| formula | case | functional | remark | work function of the uncoated surface [eV] |
|---|---|---|---|---|
| pristine (110) facet of Ta | ordered monolayer of the carboxylic acid C7H5F9O2 (R-COOH → RCOO* + ½ H2, R = 1H,1H,2H,2H-perfluorohexyl), coverage 3.72 molecules nm⁻², 2 per surface cell | r²SCAN+rVV10 on rev-vdW-DF2 geometries | not checked against measurements | 5.01 |
| bare θ-TaN(0001), ending in Ta | ordered monolayer of the thiol C18H38S (R-SH → RS* + ½ H2, R = octadecyl), 4.48 molecules per nm², 1 per cell | rev-vdW-DF2 | not checked against measurements | 5.30 |
| pristine TiC(100) | ordered monolayer of the thiol C10H5F17S (R-SH → RS* + ½ H2, R = 1H,1H,2H,2H-perfluorodecyl), coverage 2.68 molecules nm⁻², 1 per surface cell | optB88-vdW on rev-vdW-DF2 geometries | not checked against measurements; noisy by about 0.05 eV | 4.69 |
| bare Ir(111) | ordered monolayer of the thiol C11H24OS (R-SH → RS* + ½ H2, R = 11-hydroxyundecyl), 3.93 molecules per nm², 1 per cell | rev-vdW-DF2 | not checked against measurements | 5.78 |